DFT results

Formula, Space group, Case, Theory, Remark, Result
(10-10) Ta4Nb5 surface, "P-3m1, No. 164", film 12.0 angstroms in thickness, HSE06, -, "near-Fermi-level density of states (DOS, window half-width ≈ 0.2 eV) 1.026 states/eV per atom"
(1 0 0) PtZn3 surface, "I4/mmm, No. 139", film 7.6 angstroms in thickness, r2SCAN, -, "near-Fermi-level density of states (DOS, window half-width ≈ 0.2 eV) 0.333 states/eV per atom"
SrRhBi, "P2_1/m, No. 11", -, SG4, -, "near-Fermi-level density of states (DOS, window half-width ≈ 0.2 eV) 0.525 states/eV per atom"
La3Rh2CuIn3, "P-62m, No. 189", -, r2SCAN, -, "near-Fermi-level density of states (DOS, window half-width ≈ 0.2 eV) 0.680 states/eV per atom"
(1 0 0) V8Ir surface, "I4/mmm, No. 139", film 4.4 angstroms in thickness, HSE06, -, "near-Fermi-level density of states (DOS, window half-width ≈ 0.2 eV) 1.048 states/eV per atom"
(10-10) Sc6Zr2Ag surface, "P-62m, No. 189", film 14.6 angstroms in thickness, r2SCAN, -, "near-Fermi-level density of states (DOS, window half-width ≈ 0.2 eV) 1.374 states/eV per atom"
(10-10) Sc4PdNi3 surface, "R-3m, No. 166", film 5.2 angstroms in thickness, r2SCAN+rVV10, -, "near-Fermi-level density of states (DOS, window half-width ≈ 0.2 eV) 0.699 states/eV per atom"
(1 1 0) ScBiSe surface, "P4/nmm, No. 129", film 5.4 angstroms in thickness, LDA, doubtful, "near-Fermi-level density of states (DOS, window half-width ≈ 0.2 eV) 0.611 states/eV per atom"
(1 0 0) Mn2Pd6Ag surface, "C2/m, No. 12", film 4.1 angstroms in thickness, r2SCAN, not the ground state, "near-Fermi-level density of states (DOS, window half-width ≈ 0.2 eV) 0.556 states/eV per atom; spin polarisation in the vicinity of the Fermi level -33.87 %; largest local magnetic moment (spin contribution) 4.357 μ_B"
(0 1 0) Pt5Al surface, "Cmmm, No. 65", film 5.8 angstroms in thickness, BEEF-vdW, -, "near-Fermi-level density of states (DOS, window half-width ≈ 0.2 eV) 0.858 states/eV per atom"
HfTaS3Se, "Pm, No. 6", "two-dimensional (2D) nanosheet, 2-layer-thick film", HSEsol, -, "near-Fermi-level density of states (DOS, window half-width ≈ 0.2 eV) 0.311 states/eV per atom"
(1 0 0) Zn2InAl2 surface, "I4/mmm, No. 139", film 9.9 angstroms in thickness, r2SCAN, doubtful, "near-Fermi-level density of states (DOS, window half-width ≈ 0.2 eV) 0.373 states/eV per atom"
Ca3Pd2Sn3, "C2/m, No. 12", -, BEEF-vdW, -, "near-Fermi-level density of states (DOS, window half-width ≈ 0.2 eV) 0.434 states/eV per atom"
(1 0 1) Sc2GaSn3 surface, "I4_1/amd, No. 141", film 8.2 angstroms in thickness, r2SCAN+D3(BJ), -, "near-Fermi-level density of states (DOS, window half-width ≈ 0.2 eV) 0.595 states/eV per atom"
Ti6RuFe, -, "film with its surfaces parallel to the (100) planes, ~11 Å thick ({110} of the parent tetragonal lattice), outermost Fe replaced by Mn", r2SCAN, -, "near-Fermi-level density of states (DOS, window half-width ≈ 0.2 eV) 1.105 states/eV per atom"
(1 0 1) LuPb2 surface, "I4/mmm, No. 139", film 14.5 angstroms in thickness, PBEsol, -, "near-Fermi-level density of states (DOS, window half-width ≈ 0.2 eV) 0.803 states/eV per atom"
(0 1 0) InAuNiSn surface, "C2/m, No. 12", film 8.3 angstroms in thickness, PBEsol, -, "near-Fermi-level density of states (DOS, window half-width ≈ 0.2 eV) 0.581 states/eV per atom"
Ni2AgIn2, -, "film with its surfaces parallel to the (11-20) planes, around 9 angstroms thick, outermost silver swapped out for cobalt", HSE06, -, "near-Fermi-level density of states (DOS, window half-width ≈ 0.2 eV) 0.417 states/eV per atom; spin polarisation in the vicinity of the Fermi level -6.62 %; largest local magnetic moment (spin contribution) 2.063 μ_B"
(1 0 0) Mn5Co2 surface, "C2/c, No. 15", film 10.7 angstroms in thickness, PBEsol, doubtful, "near-Fermi-level density of states (DOS, window half-width ≈ 0.2 eV) 1.083 states/eV per atom; spin polarisation in the vicinity of the Fermi level -3.11 %; largest local magnetic moment (spin contribution) 3.408 μ_B"
TiNb2Cu, P4mm, "(110) surface, 9.2 Å film", optB88-vdW, -, "near-Fermi-level density of states (DOS, window half-width ≈ 0.2 eV) 1.076 states/eV per atom"
(10-10) AuCrTe2 surface, "R-3m, No. 166", film 3.4 angstroms in thickness, HSE06, -, "near-Fermi-level density of states (DOS, window half-width ≈ 0.2 eV) 0.333 states/eV per atom; spin polarisation in the vicinity of the Fermi level 61.34 %; largest local magnetic moment (spin contribution) 3.678 μ_B"
Cu2FeSnS4 (CFTS), "I-42m, No. 121", "(1 0 0) surface plane, film 8.1 angstroms in thickness", PBEsol, not the ground state, "near-Fermi-level density of states (DOS, window half-width ≈ 0.2 eV) 0.585 states/eV per atom; spin polarisation in the vicinity of the Fermi level -0.41 %; largest local magnetic moment (spin contribution) 2.941 μ_B"
orthorhombic PdSn, -, -, MS-PBEl, -, "near-Fermi-level density of states (DOS, window half-width ≈ 0.2 eV) 0.233 states/eV per atom"
(1 1 0) RhAuCuZn surface, "F-43m, No. 216", film 10.6 angstroms in thickness, HSE12s, -, "near-Fermi-level density of states (DOS, window half-width ≈ 0.2 eV) 0.212 states/eV per atom"